DFT results

O2 on O-precovered Ta(110) (θ_O = 3/8 ML, O adjacent to the pair) by r2SCAN (VASP) → O2 dissociation activation energy E_a 0.00 eV, energy of dissociative adsorption of O2 -10.01 eV, Φ before O2 adsorption 4.56 eV
oxygen on a -1% strained rhenium (0001) surface with a layer of osmium just beneath the top atomic layer by BEEF-vdW (VASP, free layers: 2, k points: 12, layers: 6, spin orbit: False) → E_ads(O) at 1/4 ML -3.40 eV, ν(O–surface) at 1/4 ML coverage 533 cm⁻¹
O/Ni(111) at +1.5% strain by HSE06 (our DFT code) → E_ads(O) at 1/4 ML -2.39 eV, work function change at 1/4 ML 1.52 eV
isolated F3Si–OCF3 molecule by ωB97M-V (Psi4, def2-TZVPD, basis: jun-cc-pV(Q+d)Z) → energy change on reaction with one fluorine atom -1.213 eV
Σ27(115) grain boundary in Cu with a vacancy at the loose site by DFT (r2SCAN) → per-defect segregation energy -0.177 eV, interfacial energy of the grain boundary 1.77 J/m², excess volume 1.01 Å, specific grain boundary resistance 0.414 fΩ m²
oxygen on a -4.5% strained cobalt (0001) surface with a layer of nickel just beneath the top atomic layer by the mean of r2SCAN and BEEF-vdW → E_ads(O) at 1/4 ML -2.40 eV, ΔE_ads(O, 1/4 → 1/2 ML) -1.27 eV, energy to exchange the top two layers with adsorbed oxygen 0.15 eV per atom
Σ9(221) Mo with S_i at GB site 1 by r2SCAN (VASP, on a learned potential's structure, cutoff ev: 450, mesh ang: 32, semicore: True) → per-defect segregation energy -2.85 eV, interfacial energy of the grain boundary 0.77 J/m²
oxygen on a +4% strained platinum (111) surface with a layer of palladium just beneath the top atomic layer by RPA (GPAW, free layers: 2, layers: 4) → oxygen adsorption energy for the coverage step from 1/2 to 1 ML -0.12 eV
O/Ni(1 ML)/Cu/Co(0001) by the mean of r2SCAN and BEEF-vdW → E_ads(O) at 1/4 ML -2.61 eV, ΔE_ads(O, 1/4 → 1/2 ML) -1.48 eV, energy to exchange the top two layers with adsorbed oxygen 0.29 eV per atom
(20-21) grain boundary in Ru with interstitial O at site 3 by DFT (r2SCAN) → excess volume 0.390 Å, specific grain boundary resistance 0.611 fΩ m²
a Σ13(320) grain boundary in Rh with S in hole 1 and Si for its roomy atom and P for its tight atom by r2SCAN (our DFT code, on a learned potential's structure, coarse mesh) → per-defect segregation energy -1.17 eV, interfacial energy of the grain boundary -0.55 J/m²
a Σ5(210) grain boundary in Cu with C in hole 2, in a 2-fold cell by r2SCAN (our DFT code, on a learned potential's structure, coarse mesh) → per-defect segregation energy -0.94 eV, interfacial energy of the grain boundary 0.46 J/m²
Al_Si at the a-Ti0.50Si0.50/Si interface (wide sample 9, layer 1, site 5, nearest neighbors: 2 Ti, 3 Si) by DFT (r2SCAN) → dopant-induced volume change 5.82 Å³, residual energy after dopant removal 0.0016 eV, magnitude of the irreversible volume change left after dopant removal 0.50 Å³
substitutional Ga on Si site 3 (1 Ti and 3 Si neighbors) in layer 1 of the a-Ti0.33Si0.67/Si interface (sample 4) by r2SCAN (our DFT code, on VASP's structure) → E_seg relative to the bulk -0.94 eV, Φ_Bn shift 0.150 eV
O/Ti(0001) system after a total O2 exposure of 100 L at T = 350 K by the mean of r2SCAN and BEEF-vdW (remark: a bulk oxide is more stable) → differential E_ads(O) at final coverage -4.48 eV, average adsorption energy E_ads per oxygen adatom -5.48 eV
O/Hf(0001) at -2% strain by RPA (VASP) → oxygen adsorption energy for the coverage step from 1/2 to 1 ML -5.22 eV
Sn for Ge in the film (site 1, with 1 Ti and 4 Ge as neighbours) at a contact of amorphous Ti0.33(Si,Ge)0.67 on Si0.5Ge0.5, sample 2 by DFT (r2SCAN) → dopant-induced volume change 4.89 Å³, residual energy after dopant removal -0.0012 eV, magnitude of the irreversible volume change left after dopant removal 0.21 Å³
a Σ11(113) grain boundary in Rh with P in hole 1 by DFT (r2SCAN) → per-defect segregation energy -0.96 eV, interfacial energy of the grain boundary -0.78 J/m², excess volume 0.917 Å, specific grain boundary resistance 0.506 fΩ m²
(H3C)3Si-OSiF splitting off SiO by CCSD(T) at the basis limit → reaction energy 1.752 eV
oxygen on a monolayer of Al on Ag(111) by r2SCAN (VASP) → E_ads(O) at 1/4 ML -4.33 eV, ν(O–surface) at 1/4 ML coverage 415 cm⁻¹
oxygen on a +2% strained osmium (0001) surface with a layer of iridium just beneath the top atomic layer by the mean of r2SCAN and BEEF-vdW → E_ads(O) at 1/4 ML -2.81 eV, ΔE_ads(O, 1/4 → 1/2 ML) -2.32 eV, oxygen adsorption energy for the coverage step from 1/2 to 1 ML -1.69 eV, work function change at 1/4 ML -0.02 eV, ν(O–surface) at 1/4 ML coverage 485 cm⁻¹, energy to exchange the top two layers with adsorbed oxygen 0.030 eV per atom
sample 4 of Si0.5Ge0.5 contacted by amorphous Ti0.33(Si,Ge)0.67 with the Si atom at site 1 of plane 2 (adjacent to 1 Ge and 3 Si) replaced by In by r2SCAN (our DFT code, on VASP's structure, k points: 4, spin orbit: False) → E_seg relative to the bulk -0.95 eV, Φ_Bn shift 0.245 eV
insertion of AlCl into the H3Si–SnH3 bond by ωB97M-V (PySCF) → barrier to insertion 101.94 kJ/mol
B substituting for Si in plane 3 (site 1, 4 Si neighbors) at the a-Ti0.50Si0.50/Si interface, sample 26 by HSE06 with spin–orbit coupling → E_seg relative to the bulk -1.20 eV, Φ_Bn shift 0.427 eV